| crystal | case | theory | remark | ΔE_rxn for the ligand-uptake step [eV] |
|---|---|---|---|---|
| MgCl2(10-14) | reaction Mg* + Cl* + HI(g) → MgI* + HCl(g) at a top Mg atom (originally bonded to 5 Cl), 1.56 nm² cell | RPBE//r²SCAN+rVV10 | not checked against measurements | 0.24 |
| (0001) LaF₃ | reaction La* + pyridine(g) → La(py)* (py = pyridine) at a top La atom (originally bonded to 9 F), surface area of 1.33 nm² per cell | HSE06-D3(BJ)//r²SCAN+rVV10 | not checked against measurements | -0.98 |